DFT results

PbSr3Se4 in Pmmm, No. 47 by DFT-PBEsol → effective mass of electrons 0.20 m₀
TiAl4GeO10 in Amm2, No. 38 by BEEF-vdW → effective mass of electrons 4.65 m₀
ZrLi2I6 in R-3, No. 148 by rVV10 → effective mass of electrons 1.58 m₀
AgAl3Sc2Se8 in Imm2, No. 44 by DFT-PBEsol (remark: doubtful: the gap is so narrow that the bands may be inverted) → effective mass of electrons 0.15 m₀
ZrSr2Ba4O8 in I4/mmm, No. 139 by DFT (LDA) → effective mass of electrons 0.58 m₀
ZnLiKTe2 in P3m1, No. 156 by mBJ+SOC → effective mass of electrons 0.23 m₀
lithium zinc phosphide (LiZnP) in P4/nmm, No. 129 by TASK (remark: doubtful) → effective mass of electrons 0.27 m₀
zinc titanium nitride (ZnTiN2) in I-42d, No. 122 by DFT-r2SCAN → effective mass of electrons 0.73 m₀